DFT results

Within LAK on r2SCAN geometries, an O atom (bonded to 1 In and 2 Ga; 3.04 Å from the defect) at interstitial H (charge -1; as a hydroxyl; nearest metals Ga at 2.5 Å, In at 2.7 Å, In at 2.8 Å, In at 3.2 Å and Ga at 3.2 Å) in amorphous In-Ga-Zn oxide (In:Ga:Zn = 1:4:1) (remark: such values missed their lab check; a learned potential made the glass; metals trap two of the electrons, and in HSE06 such forms are almost never as stable as charge +1) is found to have an oxygen-17 quadrupolar coupling C_Q of 5.42 MHz.
An O atom (bonded to 4 In; 2.93 Å from the defect) at an O vacancy holding one H (charge +1; as H on metal; the missing O was bonded to 2 In and 1 Ga; nearest metals Ga at 1.9 Å, In at 2.1 Å, In at 2.7 Å, In at 3.3 Å and In at 3.5 Å) in amorphous In-Ga oxide (In:Ga = 2:1) was studied in r²SCAN (remark: such values missed their lab check; a learned potential made the glass), where its oxygen-17 quadrupolar coupling C_Q equals 1.94 MHz and its η (EFG) equals 0.57.
Within r²SCAN, an O atom (bonded to 1 In and 3 Ga; to 3 Ga without the defect; 3.34 Å from the defect) at interstitial H (charge -1; as a hydroxyl; nearest metals Ga at 2.4 Å, Ga at 2.6 Å, In at 2.6 Å, Ga at 2.7 Å and In at 3.0 Å) in indium gallium oxide (amorphous, 1 In per 2 Ga) (remark: such values missed their lab check; a learned potential made the glass; metals trap two of the electrons, and in HSE06 such forms are almost never as stable as charge +1) is found to have an oxygen-17 quadrupolar coupling C_Q of 4.56 MHz and a η (EFG) of 0.53.
An O atom (bonded to 2 Ga and 1 Zn; 3.55 Å from the defect) at an O vacancy holding one H (charge -1; as H on metal; the missing O was bonded to 2 Ga and 1 Zn; nearest metals Ga at 1.9 Å, Zn at 2.1 Å, Ga at 2.6 Å, Zn at 3.0 Å and Zn at 3.1 Å) in amorphous Ga-Zn oxide (Ga:Zn = 1:1) was studied in r²SCAN (remark: such values missed their lab check; a learned potential made the glass; metals trap two of the electrons), where its oxygen-17 quadrupolar coupling C_Q equals 5.13 MHz and its η (EFG) equals 0.57.
Within LAK on r2SCAN geometries, an O atom (bonded to 1 In and 2 Ga at 1.84 to 2.07 Å) in indium gallium oxide (amorphous, 1 In per 5 Ga) (defect-free, quenched sample 7) (remark: such values missed their lab check; a learned potential made the glass) is found to have an oxygen-17 quadrupolar coupling C_Q of 4.32 MHz.
Within HSE06 on r2SCAN geometries, an O atom (bonded to 1 In and 3 Zn; 3.10 Å from the defect) at an O vacancy (charge 0; the missing O was bonded to 1 In and 3 Zn; nearest metals Zn at 1.7 Å, Zn at 1.8 Å, In at 2.2 Å, Zn at 2.7 Å and In at 3.0 Å) in indium zinc oxide (amorphous, 1 In per 2 Zn) (remark: such values missed their lab check; a learned potential made the glass; it may ionize in a larger cell; includes a lasting rearrangement of the glass) is found to have an oxygen-17 quadrupolar coupling C_Q of 2.68 MHz.
Within HSE06 on r2SCAN geometries, an O atom (bonded to 1 In, 1 Ga and 1 Zn; 3.42 Å from the defect) at an O vacancy holding one H (charge -1; as H on metal; the missing O was bonded to 2 Ga and 1 Zn; nearest metals Ga at 1.5 Å, Ga at 1.7 Å, Zn at 2.3 Å, Ga at 3.2 Å and Ga at 3.3 Å) in amorphous phase of In-Ga-Zn-O with 1:3:2 cation stoichiometry (remark: such values missed their lab check; a learned potential made the glass; metals trap two of the electrons, and in HSE06 such forms are almost never as stable as charge +1; the sign means little, as η is near 1) is found to have an oxygen-17 quadrupolar coupling C_Q of 5.03 MHz.
An O atom (bonded to 3 Ga at 1.87 to 1.93 Å) (the highest in coupling of 3 such) in am-Ga$_2$O$_3$ (defect-free, quenched sample 8) was studied in r2SCAN with semicore states (remark: such values missed their lab check; a learned potential made the glass), where its oxygen-17 quadrupolar coupling C_Q equals 5.88 MHz.
An O atom (bonded to 2 Ga and 1 Zn; 2.58 Å from the defect) at an O vacancy with one H 2.8 Å away (charge -1; as H on metal; the missing O was bonded to 2 Ga and 1 Zn; the metals nearest to the vacant site are Ga at 1.5 Å, Ga at 1.5 Å, Zn at 2.6 Å, Ga at 3.5 Å and Zn at 3.5 Å) in gallium zinc oxide (amorphous, 2 Ga per 1 Zn) was studied in r²SCAN (remark: such values missed their lab check; a learned potential made the glass; metals trap two of the electrons), where its oxygen-17 quadrupolar coupling C_Q equals 5.59 MHz and its η (EFG) equals 0.66.
An O atom (bonded to 1 In and 3 Zn at 1.97 to 2.14 Å) in amorphous phase of In-Ga-Zn-O with 1:1:4 cation stoichiometry (defect-free, quenched sample 6) was studied in r2SCAN with semicore states (remark: such values missed their lab check; a learned potential made the glass), where its oxygen-17 quadrupolar coupling C_Q equals -2.10 MHz.
An O atom (bonded to 1 Ga and 3 Zn; 3.12 Å from the defect) at an O vacancy holding two H (charge 0; as two H on metals; the missing O was bonded to 4 Zn; nearest metals Zn at 1.6 Å, Zn at 2.1 Å, Zn at 2.1 Å, Zn at 2.7 Å and Zn at 3.5 Å) in amorphous Ga-Zn oxide (Ga:Zn = 1:5) was studied in r²SCAN (remark: such values missed their lab check; a learned potential made the glass; includes a lasting rearrangement of the glass), where its oxygen-17 quadrupolar coupling C_Q equals -2.50 MHz and its η (EFG) equals 0.68.
Within r²SCAN, an O atom (bonded to 3 Zn; to 4 Zn without the defect; 2.98 Å from the defect) at interstitial H (charge -1; as H on metal; nearest metals Zn at 1.6 Å, Zn at 1.7 Å, Zn at 2.4 Å, Zn at 2.5 Å and In at 3.1 Å) in indium zinc oxide (amorphous, 1 In per 5 Zn) (remark: such values missed their lab check; a learned potential made the glass; usually not the lowest form at this charge) is found to have an oxygen-17 quadrupolar coupling C_Q of -4.01 MHz and a η (EFG) of 0.62.
An O atom (bonded to 1 In, 1 Ga and 1 Zn; 3.83 Å from the defect) at an O vacancy holding one H (charge +1; as H on metal; the missing O was bonded to 1 In, 1 Ga and 2 Zn; nearest metals Zn at 1.9 Å, Zn at 2.0 Å, Ga at 2.4 Å, In at 2.4 Å and Zn at 2.9 Å) in amorphous phase of In-Ga-Zn-O with 1:3:6 cation stoichiometry was studied in LAK on r2SCAN geometries (remark: such values missed their lab check; a learned potential made the glass), where its oxygen-17 quadrupolar coupling C_Q equals 5.05 MHz.
Within r²SCAN, an O atom (bonded to 1 Ga and 3 Zn; 3.63 Å from the defect) at an O vacancy with one H 4.0 Å away (charge -1; as H on metal; the missing O was bonded to 2 In and 1 Ga; the metals nearest to the vacant site are Zn at 1.7 Å, In at 2.0 Å, In at 2.5 Å, Zn at 3.0 Å and Ga at 3.5 Å) in a-InGaZnO$_4$ model prepared by cooling at 270 K/ps (remark: such values missed their lab check; a learned potential made the glass; it may ionize in a larger cell; metals trap two of the electrons, and in HSE06 such forms are almost never as stable as charge +1) is found to have an oxygen-17 quadrupolar coupling C_Q of -2.84 MHz and a η (EFG) of 0.73.
An O atom (of a hydroxyl; neighbours In at 2.07 Å (which has 5 O), In at 2.30 Å (6 O), In at 2.47 Å (6 O); H at 1.010 Å; 1.01 Å from the defect) at interstitial H (charge +1; as a hydroxyl; nearest metals In at 2.6 Å, Zn at 2.6 Å, In at 2.6 Å, In at 2.7 Å and In at 3.2 Å) in indium zinc oxide (amorphous, 1 In per 1 Zn) was studied in LAK on r2SCAN geometries (remark: such values missed their lab check; a learned potential made the glass), where its oxygen-17 quadrupolar coupling C_Q equals 4.12 MHz and its η (EFG) equals 0.68.
An O atom (bonded to 2 In and 2 Zn; 3.64 Å from the defect) at interstitial H (charge -1; as a hydroxyl; nearest metals Zn at 2.4 Å, In at 2.6 Å, In at 2.7 Å, Ga at 2.9 Å and Zn at 2.9 Å) in amorphous phase of In-Ga-Zn-O with 1:1:2 cation stoichiometry was studied in r²SCAN (remark: such values missed their lab check; a learned potential made the glass; it may ionize in a larger cell; metals trap two of the electrons, and in HSE06 such forms are almost never as stable as charge +1; includes a lasting rearrangement of the glass; the sign means little, as η is near 1), where its oxygen-17 quadrupolar coupling C_Q equals 1.48 MHz and its η (EFG) equals 0.98.
Within LAK on r2SCAN geometries, an O atom (bonded to 4 In at 2.10 to 2.33 Å) in amorphous phase of In-Ga-Zn-O with 3:2:1 cation stoichiometry (defect-free, quenched sample 6) (remark: such values missed their lab check; a learned potential made the glass; the sign means little, as η is near 1) is found to have an oxygen-17 quadrupolar coupling C_Q of -1.87 MHz.
Within r2SCAN with semicore states, an O atom (bonded to 3 In and 1 Zn at 2.10 to 2.28 Å) in amorphous In-Zn oxide (In:Zn = 2:1) (defect-free, quenched sample 5) (remark: such values missed their lab check; a learned potential made the glass; the sign means little, as η is near 1) is found to have an oxygen-17 quadrupolar coupling C_Q of -2.03 MHz.
Within r²SCAN, an O atom (bonded to 3 In; 2.75 Å from the defect) at interstitial H (charge -1; as a hydroxyl; nearest metals Zn at 2.6 Å, In at 2.6 Å, In at 2.7 Å, In at 2.8 Å and In at 2.8 Å) in amorphous In-Zn oxide (In:Zn = 5:1) (remark: such values missed their lab check; a learned potential made the glass; it may ionize in a larger cell; metals trap two of the electrons, and in HSE06 such forms are almost never as stable as charge +1; includes a lasting rearrangement of the glass) is found to have an oxygen-17 quadrupolar coupling C_Q of 4.15 MHz and a η (EFG) of 0.85.
Within LAK on r2SCAN geometries, an O atom (bonded to 3 In at 2.07 to 2.19 Å) in amorphous In-Ga-Zn oxide (In:Ga:Zn = 10:1:1) (defect-free, quenched sample 5) (remark: such values missed their lab check; a learned potential made the glass) is found to have an oxygen-17 quadrupolar coupling C_Q of 4.69 MHz.
Within r²SCAN, an O atom (bonded to 1 In, 1 Ga and 1 Zn; 2.82 Å from the defect) at an O vacancy holding one H (charge +1; as H on metal; the missing O was bonded to 4 Zn; nearest metals Zn at 1.9 Å, Zn at 1.9 Å, Zn at 1.9 Å, Zn at 2.2 Å and Ga at 3.4 Å) in amorphous In-Ga-Zn oxide (In:Ga:Zn = 5:1:6) (remark: such values missed their lab check; a learned potential made the glass) is found to have an oxygen-17 quadrupolar coupling C_Q of 4.75 MHz and a η (EFG) of 0.31.
Within LAK on r2SCAN geometries, an O atom (neighbours Ga at 1.92 Å (which has 4 O), In at 2.24 Å (5 O), In at 2.24 Å (6 O), In at 2.27 Å (6 O); 1.68 Å from the defect) at an O vacancy with one H 3.7 Å away (charge +1; as H on metal; the missing O was bonded to 3 In and 2 Zn; the metals nearest to the vacant site are Zn at 2.2 Å, In at 2.2 Å, In at 2.3 Å, In at 2.5 Å and Zn at 2.5 Å) in amorphous phase of In-Ga-Zn-O with 2:1:3 cation stoichiometry (remark: such values missed their lab check; a learned potential made the glass) is found to have an oxygen-17 quadrupolar coupling C_Q of 2.58 MHz and a η (EFG) of 0.78.
Within HSE06 on r2SCAN geometries, an O atom (bonded to 2 In and 1 Ga; 2.75 Å from the defect) at an O vacancy holding one H (charge +1; as H on metal; the missing O was bonded to 1 In, 1 Ga and 1 Zn; nearest metals Ga at 1.7 Å, Zn at 1.8 Å, In at 2.3 Å, Zn at 3.4 Å and In at 3.5 Å) in amorphous phase of In-Ga-Zn-O with 5:1:3 cation stoichiometry (remark: such values missed their lab check; a learned potential made the glass) is found to have an oxygen-17 quadrupolar coupling C_Q of 5.63 MHz.
Within LAK on r2SCAN geometries, an O atom (bonded to 4 In; 3.92 Å from the defect) at an O vacancy holding two H (charge +2; as one H on metal and a hydroxyl; the missing O was bonded to 4 In; nearest metals In at 2.1 Å, In at 2.1 Å, In at 2.4 Å, In at 2.6 Å and In at 3.5 Å) in am-In$_2$O$_3$ (remark: such values missed their lab check; a learned potential made the glass) is found to have an oxygen-17 quadrupolar coupling C_Q of -1.60 MHz.
An O atom (bonded to 3 In and 1 Zn; 2.69 Å from the defect) at interstitial H (charge -1; as a hydroxyl; nearest metals Zn at 2.6 Å, Ga at 2.7 Å, In at 2.7 Å, In at 2.7 Å and Zn at 3.1 Å) in amorphous phase of In-Ga-Zn-O with 2:1:1 cation stoichiometry was studied in LAK on r2SCAN geometries (remark: such values missed their lab check; a learned potential made the glass; it may ionize in a larger cell; metals trap two of the electrons, and in HSE06 such forms are almost never as stable as charge +1), where its oxygen-17 quadrupolar coupling C_Q equals 1.95 MHz.
Within HSE06 on r2SCAN geometries, an O atom (bonded to 2 In and 1 Ga; 2.83 Å from the defect) at an O vacancy holding two H (charge +2; as one H on metal and a hydroxyl; the missing O was bonded to 3 In and 1 Ga; nearest metals In at 2.0 Å, In at 2.2 Å, Ga at 2.4 Å, In at 2.8 Å and In at 3.8 Å) in indium gallium oxide (amorphous, 1 In per 1 Ga) (remark: such values missed their lab check; a learned potential made the glass) is found to have an oxygen-17 quadrupolar coupling C_Q of 5.47 MHz.
An O atom (bonded to 2 Ga and 1 Zn; 3.01 Å from the defect) at an O vacancy (charge 0; the missing O was bonded to 3 Ga; nearest metals Ga at 1.5 Å, Ga at 1.6 Å, Ga at 2.1 Å, Ga at 3.6 Å and Ga at 3.7 Å) in gallium zinc oxide (amorphous, 5 Ga per 1 Zn) was studied in LAK on r2SCAN geometries (remark: such values missed their lab check; a learned potential made the glass), where its oxygen-17 quadrupolar coupling C_Q equals 5.31 MHz.
An O atom (bonded to 1 In and 2 Ga; 3.05 Å from the defect) at an O vacancy (charge +2; the missing O was bonded to 2 In and 1 Ga; nearest metals Ga at 2.4 Å, In at 2.4 Å, In at 2.4 Å, Zn at 3.0 Å and In at 3.6 Å) in amorphous phase of In-Ga-Zn-O with 1:2:1 cation stoichiometry was studied in HSE06 on r2SCAN geometries (remark: such values missed their lab check; a learned potential made the glass), where its oxygen-17 quadrupolar coupling C_Q equals 6.17 MHz.
An O atom (bonded to 2 In and 2 Ga; 2.88 Å from the defect) at an O vacancy (charge +2; the missing O was bonded to 2 In and 1 Ga; nearest metals In at 2.5 Å, Ga at 2.6 Å, In at 2.6 Å, In at 3.2 Å and In at 3.5 Å) in amorphous phase of In-Ga-Zn-O with 4:1:1 cation stoichiometry was studied in LAK on r2SCAN geometries (remark: such values missed their lab check; a learned potential made the glass), where its oxygen-17 quadrupolar coupling C_Q equals -2.28 MHz.
An O atom (neighbours Ga at 1.84 Å (which has 4 O), In at 2.02 Å (4 O), In at 2.08 Å (5 O); 2.44 Å from the defect) at an O vacancy holding one H (charge +1; as H on metal; the missing O was bonded to 3 In and 1 Ga; nearest metals In at 2.3 Å, In at 2.4 Å, Ga at 2.4 Å, In at 2.5 Å and Ga at 2.8 Å) in amorphous In-Ga-Zn oxide (In:Ga:Zn = 2:3:1) was studied in LAK on r2SCAN geometries (remark: such values missed their lab check; a learned potential made the glass), where its oxygen-17 quadrupolar coupling C_Q equals 4.57 MHz and its η (EFG) equals 0.28.